crystal; symmetry; system; method; remark; result
bare (110)-oriented niobium surface; -; ordered monolayer of the carboxylic acid C19H38O2 (R-COOH → RCOO* + ½ H2, R = octadecyl), 4.34 molecules/nm², 1 per cell; rev-vdW-DF2; "this kind of calculation missed its lab check; such tilts were far too large; a carboxylate has bent over, and binds through its carbon too"; tilt of the tails from the surface normal 37 degrees
(NH2 + H)/Si(100)-(2×1) with one pair on every dimer and all pairs oriented alike along the row; -; band of the bend of SiH bonded to three Si (2 modes per cell) at the reacting site after the step N-H* + Hf(NEtMe)4 → N-Hf(NEtMe)3* + HNEtMe, 1.2 nm² per periodic cell; DFT (PBEsol); the product may have lower forms; harmonic wavenumber (intensity-weighted mean) 570 cm-1
β-trisilicon tetranitride; P63/m; Se_N, charge -2, spin 1/2, on the N site with 3 Si at a mean 1.74 Å, about C1 symmetry, nucleus: Si with 4 N at 1.71 to 1.74 Å, 3.02 Å from the atom with the most spin; r2SCAN on HSE06 geometries; this charge is never the stable one; net spin on the atom (in its Voronoi cell) 0.018 electrons
O-vacancy–N complex near the interface of non-crystalline Al2O3 on ZnO(11-20); -; depth in ZnO = 0.5 Å, relative to interface 1; HSE06 hybrid DFT; "one site in one model; the defect moves or rebonds away from this site; its depth differs with its charge"; "net spin moment (charge state +5) 0.00 μB; length of the N atom's shortest bond, to O (charge state +5) 1.218 Å; intrinsic atomic orbital (IAO) charge of the N atom (charge state +5) 0.22 e"
baddeleyite (zirconium(IV) oxide); -; Ta_Zr–Y_Zr, charge -1, spin 1/2, about C1 symmetry, nucleus: Ta with 7 O at 2.01 to 2.24 Å, part of the defect and with the most spin; HSE06 hybrid DFT; "transition-metal guests' couplings missed their lab check; the orbital term is left out, and may be large; the isotropic part lacks core polarization; in a test radical the isotropic part was over 25% off the all-electron value"; axial ¹⁸¹Ta hyperfine coupling b (A∥ = a + 2b) -64.9 MHz
product complex (PC) for the silylation IrCl3(g) + SiH2Cl2(g) → Ir(SiHCl2)Cl2(g) + HCl(g); -; triplet multiplicity; ωB97M-V//ωB97X-D3(BJ); "not checked against measurements; strong spin-orbit coupling is left out"; enthalpy at 298 K relative to the separated reactants -120.6 kJ/mol
amorphous indium-zinc oxide (5:1 In:Zn); -; "In atom (bonded to 5 O; 2.86 Å from the defect) at an O vacancy (charge +2; the missing O was bonded to 2 In and 1 Zn; nearest metals Zn at 2.3 Å, In at 2.5 Å, In at 2.9 Å, Zn at 3.2 Å and In at 3.2 Å)"; r2SCAN meta-GGA; "not checked against measurements; a learned potential made the glass; without the cell's charged background, about 0.2 eV higher per unit of positive charge; with the core hole its sign may differ"; "initial-state In 1s binding-energy shift (relative to its element's mean in the defect-free film) 0.15 eV; initial-state In 1s binding-energy shift (relative to the same atom without the defect) 0.27 eV"
wurtzite GaN; P63mc; As on N's site next to Be on Ga's site, in its lowest form at each charge; r2SCAN meta-GGA; not checked against measurements; "relaxation volume (charge -1, Fermi level at the valence band top) 9.7 Å³; relaxation volume (charge -1, Fermi level at the conduction band bottom) 4.0 Å³; slope of the formation energy with tensile biaxial strain in the (001) plane (charge -1, Fermi level at the valence band top) -154 meV/%; slope of the formation energy with tensile strain under uniaxial stress along [100] (charge -1, Fermi level at the valence band top, minimum over orientations) -63 meV/%; slope of the formation energy with tensile strain under uniaxial stress along [100] (charge -1, Fermi level at the valence band top, maximum over orientations) -29 meV/%"